Ca<sub>7</sub>In<sub>3</sub>N<sub>2</sub> (Cmmm) was studied in r²SCAN, where its reflectivity (450 nm) equals 36 %, its reflectivity (550 nm) equals 40 %, its reflectivity (633 nm) equals 33 % and its reflectivity (650 nm) equals 34 %.

Mg<sub>2</sub>Pd<sub>4</sub>In<sub>3</sub> (P-3m1) was studied in r²SCAN, where its reflectivity (450 nm) equals 50 %, its reflectivity (550 nm) equals 41 %, its reflectivity (633 nm) equals 47 % and its reflectivity (650 nm) equals 54 %.

Within r²SCAN, Y<sub>2</sub>Zn<sub>4</sub>Al<sub>3</sub> (Cmce) is found to have a reflectivity (450 nm) of 57 %, a reflectivity (550 nm) of 59 %, a reflectivity (633 nm) of 62 % and a reflectivity (650 nm) of 63 %.

SrZn<sub>2</sub>AlSn (I4mm) was studied in r²SCAN, where its reflectivity (450 nm) equals 54 %, its reflectivity (550 nm) equals 57 %, its reflectivity (633 nm) equals 52 % and its reflectivity (650 nm) equals 50 %.

DyAg2In (Fm-3m) was studied in r²SCAN, where its reflectivity (450 nm) equals 50 %, its reflectivity (550 nm) equals 60 %, its reflectivity (633 nm) equals 55 % and its reflectivity (650 nm) equals 54 %.

CaBe2Ge2-type SrPt<sub>2</sub>As<sub>2</sub> was studied in r²SCAN, where its reflectivity (450 nm) equals 36 %, its reflectivity (550 nm) equals 46 %, its reflectivity (633 nm) equals 55 % and its reflectivity (650 nm) equals 58 %.

Within r²SCAN, Rh6Pt (C2/m) is found to have a reflectivity (450 nm) of 77 %, a reflectivity (550 nm) of 82 %, a reflectivity (633 nm) of 83 % and a reflectivity (650 nm) of 83 %.

Ba<sub>4</sub>LaS<sub>5</sub> (I4/m) was studied in r2SCAN+rVV10, where its reflectivity (450 nm) equals 14 %, its reflectivity (550 nm) equals 10 %, its reflectivity (633 nm) equals 7 % and its reflectivity (650 nm) equals 6 %.